1. O11 V6 (P-1), (1 1 0) surface plane: r²SCAN+U+rVV10 surface energy γ 1.25 J/m2
2. Ti3InN (Pm-3m), (100) surface: r²SCAN r2SCAN-calculated energy of nondissociative adsorption of H2O -0.65 eV
3. Sc1 Si16 Zr15 (Cm): r²SCAN E_f -0.97 eV/atom
4. ZnInAsTe (R3m): a search for surface states (r²SCAN+rVV10) computed energy depth to which empty surface states extend into the bandgap 0.00 eV, computed band gap narrowing due to occupied surface states 0.06 eV, computed energy range of the band gap covered by surface states 0.06 eV
5. Al2 Ba1 Cu3 (Cmmm): r²SCAN D_calc 5.72 g/cm^3, decomposition energy (negative if stable) 131 meV per atom, cohesive energy (E_coh) 3.61 eV/atom, electronic density of states at the Fermi level N(E_F) 0.45 per eV per atom
6. Ag2 Pd6 S1 (Cmmm): HSE volume 15.7 Å^3/atom
7. Co1 O5 Ru1 Sr1 (P21/c), (1 2 0) surface plane: r²SCAN surface energy γ 0.64 J/m2
8. CaFe2O4-type strontium yttrium oxide, (0 0 1) surface plane: HSE06, as a correction to r²SCAN+rVV10 E_vac − E_VBM (HSE06) 6.34 eV, depth of the HSE06 conduction band edge below the vacuum level at the most stable surface 1.04 eV
9. O13 P2 Te4 (P21/c): HSE computed min. direct gap 4.51 eV
10. Ba5 Nb2 O10 (Cmc21): r²SCAN net magnetization 0.00 μB/atom
11. t-lanthanum vanadate: r²SCAN ε_∞ (r2SCAN) 3.91
12. Sc3Hf2Si4 (P41212): r²SCAN volume 18.4 Å^3/atom
13. Cd2 Hg1 Mg1 Se4 (I-42m), (1 0 1) surface plane: r²SCAN+rVV10 surface energy γ 0.60 J/m2
14. Al2 Li2 S1 Se3 (C2): r²SCAN computed band gap 3.60 eV
15. As1 Pr1 Te1 (Pnma): the study of doping limits (r²SCAN+rVV10, against HSE06's band edges) n-type doping limit below the conduction band minimum -0.676 eV, Fermi-level limit for hole doping, measured upward from the top of the valence band -0.57 eV
16. Fe3Co4Ge2 (P-3m1), (01-12) surface: r²SCAN WF 4.35 eV